Q: What does a mean-field microkinetic model on rev-vdW-DF2 (worse than guessing on published processes) give for thermal Rh ALD on Rh(111) with ethylcyclopentadienylrhodium dicarbonyl pulsed first and O$_{3}$ second (doses: 10 Pa for 2 s then 100 Pa for 10 s, with 5 s purges) (remark: this model missed its lab check; the model has no sink for the precursor's carbon, so any that stays limits growth; no growth of Rh, with solid RhO2 favoured; that may be false, as this functional puts deposition too far uphill)?
A: The net areal density of Rh atoms added per cycle at 100 °C is 0.00 atoms/nm².